DFT results

Compound & Case & Functional & Remark & Thermochemical threshold energy at 0 K [eV] \\
\hline
gas-phase ion-pair formation e⁻ + BMe2(CH2tBu) → BMe(CH2tBu)⁺ + CH3⁻ + e⁻ & - & ωB97M-V//ωB97X-D3(BJ) & not checked against measurements & 9.94 \\
electron-induced ion-pair dissociation of gaseous FeI$_{2}$(CO)$_{4}$ into CO⁺ and FeI$_{2}$(CO)$_{3}$⁻ & - & B2GP-PLYP-D3(BJ)//ωB97X-D3(BJ) & not checked against measurements & 11.43 \\
the gas-phase dissociative ionization e⁻ + VO(OMe) → V(OMe) + O⁺ + 2 e⁻ & - & PBE0-D3(BJ)//ωB97X-D3(BJ) & not checked against measurements & 20.01 \\
gas-phase ion-pair dissociation e⁻ + CrO$_{2}$Cl$_{2}$ → CrOCl$_{2}$⁺ + O⁻ + e⁻ & - & PBE0-D3(BJ)//ωB97X-D3(BJ) & not checked against measurements; the double hybrid and the other functionals disagree & 12.73 \\
gas-phase dissociative ionization e⁻ + TaMe2 → TaMe + CH3⁺ + 2 e⁻ & - & ωB97M-V//ωB97X-D3(BJ) & not checked against measurements & 12.78 \\
gas-phase dissociative ionization e⁻ + SbH2(SMe) → SbH2⁺ + SMe + 2 e⁻ & - & B2GP-PLYP-D3(BJ)//ωB97X-D3(BJ) & not checked against measurements & 10.95 \\
the gas-phase dissociative ionization e⁻ + Hf(NH2)(NMe2) → Hf(NH2)⁺ + NMe2 + 2 e⁻ & - & PBE0-D3(BJ)//ωB97X-D3(BJ) & not checked against measurements & 10.10 \\
gas-phase ion-pair dissociation e⁻ + CF$_{3}$SF$_{5}$ → SF$_{5}$CF$_{2}$⁺ + F⁻ + e⁻ & parent molecule: trifluoromethylsulfur pentafluoride & ωB97M-V//ωB97X-D3(BJ) & not checked against measurements & 10.90 \\